Calculations on the vapor-phase conversion of NiCl2 into NiHCl2I via HI oxidative addition with ωB97X-D3(BJ) (remark: spin-contaminated; a species has a lower, rearranged form) yield a separation in the product of the iodine and hydrogen atoms whose bond was cleaved of 4.03 Å, a BO_Mayer(I–H) of the broken bond in the product of 0.04, a r_Ni–I (new bond, product geometry) of 2.63 Å, a Mayer bond order of the new Ni-I bond in the product of 0.47, a r_Ni–H (new bond, product geometry) of 1.42 Å and a Mayer bond order of the new Ni-H bond in the product of 0.77.